* GaGeMoO$_6$ in P4$_2$nm: r²SCAN+U and HSE06 strongest IR peak position 409 cm⁻¹, IR intensity of the most intense mode 3441 km/mol, infrared intensity sum 11594 km/mol, frequency of the highest polar LO mode 812 cm⁻¹
* Sr$_2$P$_7$I in P2$_1$3: r²SCAN+rVV10 and r²SCAN strongest IR peak position 131 cm⁻¹, IR intensity of the most intense mode 236 km/mol, infrared intensity sum 1041 km/mol, frequency of the highest polar LO mode 465 cm⁻¹
* Sr$_2$Nb$_2$O$_7$ (strontium pyroniobate) in Cmc2$_1$: DFT (r2SCAN) strongest IR peak position 168 cm⁻¹, IR intensity of the most intense mode 3242 km/mol, infrared intensity sum 15467 km/mol, frequency of the highest polar LO mode 867 cm⁻¹
* VTiSr$_3$O$_7$ in I4mm: r²SCAN+U and PBEsol+U strongest IR peak position 130 cm⁻¹, IR intensity of the most intense mode 6663 km/mol, infrared intensity sum 18746 km/mol, frequency of the highest polar LO mode 729 cm⁻¹